formula & case & theory & remark & result \\
\hline
amorphous In-Zn mixed oxide with a molar In-to-Zn ratio of 1:2 & In atom (bonded to 6 O; 3.95 Å from the defect) at an O vacancy with one H 2.4 Å away (charge -1; as H on metal; the missing O was bonded to 2 In and 2 Zn; the metals nearest to the vacant site are In at 1.8 Å, Zn at 2.2 Å, In at 2.4 Å, Zn at 2.4 Å and Zn at 3.5 Å) & HSE06 on r2SCAN geometries & such values missed their lab check, which had only other elements; a learned potential made the glass; it may ionize in a larger cell; metals trap two of the electrons, and in HSE06 such forms are almost never as stable as charge +1 & quadrupole coupling constant C_Q of ¹¹⁵In 200 MHz \\
α-cristobalite SiO2(101) with 4.9 single silanols per nm² & etch step (*CH2)2(*O)SiF + H2O(g) → (*CH2)2SiF(OH) + *OH (H2O breaking the Si-O back bond; CH2 in place of two of the site's O neighbours), 1.63 nm² cell & HSE06-D3(BJ)//r2SCAN+rVV10 & not checked against measurements & adsorption energy of the pre-reaction complex (negative if exothermic) -0.65 eV; product energy minus the sum of the isolated reactant energies 0.37 eV; energy of reaction from isolated reactants to product at the most favorable site sampled 0.32 eV \\
an extra Y atom in amorphous Cu50Ta50 & relaxed from the largest voids, mean over sites & r2SCAN & not checked against measurements; a learned potential made the glass; other atoms move most in some hops & solution energy at the transition state of the lowest-barrier hop (bulk Y reference) 2.69 eV \\
reaction RuO(PhEt)* → Ru(PhEt)* + O* on Ru(10-15) & PhEt: ethylbenzene & harmonic transition-state theory on optB88-vdW//rev-vdW-DF2 & the same calculation in rev-vdW-DF2 missed its lab check on barriers; an adsorbate's ring lies on the surface, and has nearly left its metal; the barrier may be too low, as DFT didn't follow the whole path & log10(k_rev/s⁻¹) at 300 °C, per site at unit coverages 5.8 \\
indium gallium arsenide (InGaAs2) & recoiling Ga atom, near-[001] kick (about 3° off) in CuAu-ordered zinc blende, 144-atom cell, T = 0 K, struck atom bonded to 4 As, 55° from the nearest bond, line passing 1.9 Å from the As atom 4.6 Å ahead & r2SCAN molecular dynamics & - & maximum PKA displacement at a recoil energy of 6.91 eV 3.02 Å; maximum PKA displacement at a recoil energy of 8.29 eV 3.45 Å; maximum PKA displacement at a recoil energy of 9.95 eV 3.81 Å; maximum PKA displacement at a recoil energy of 11.9 eV 4.11 Å; maximum PKA displacement at a recoil energy of 13.1 eV 4.46 Å; maximum PKA displacement at a recoil energy of 14.3 eV 6.09 Å \\
surface obtained by adsorbing 7.8 HCl per nm² on the bare (101) face of anatase TiO2 & reaction HCl(g) → HCl(surface, split or whole), periodic surface cell, 1.16 nm² in area & rev-vdW-DF2//r2SCAN+rVV10 & not checked against measurements; a rebuilt layer, which a real surface needn't reach & coverage-averaged reaction energy, 0 → this coverage -0.83 eV; incremental reaction energy, averaged from 5.2 per nm² up to this coverage -0.36 eV \\
cleavage of the Si-N bond in Si(NHSiH3)2(NH2)-NH2 (Si3N4 cluster model) by aqueous F⁻ in the presence of NH4⁺ & explicit solvation by 3 extra waters, 1 molar etchant in preassociated form, associative channel & LC-ωPBE-D3(BJ)/SMD//B3LYP-D4 & this method missed its lab check & free energy of the pre-reaction complex with respect to the isolated reactants at 25 °C 18.7 kJ mol⁻¹; ΔG‡(TS1) vs. separated reactants (Si–F formation, 25 °C) 44.9 kJ mol⁻¹; Gibbs free energy of the first intermediate (adduct) relative to the separated reactants at 25 °C -11.2 kJ mol⁻¹; ΔG(IM2) relative to isolated reactants (adduct, T = 25 °C) -10.8 kJ mol⁻¹; free energy of the second transition state (Si–N bond breaking) relative to the isolated reactants at 25 °C 15.7 kJ mol⁻¹; product-complex free energy at 25 °C, referenced to the free reactants -51.6 kJ mol⁻¹ \\
rock-salt MgO & (N_O + Na_Mg) complex, charge 0, spin 1, about C2v symmetry, nucleus: Mg with 5 O at 1.99 to 2.09 Å and 1 N at 2.19 Å, 2.19 Å from the atom with the most spin & DD-PBE0 on HSE06 geometries & - & magnesium-25 quadrupole coupling constant eQV_zz/h 3.18 MHz; atomic spin population (Voronoi partitioning) 0.027 electrons \\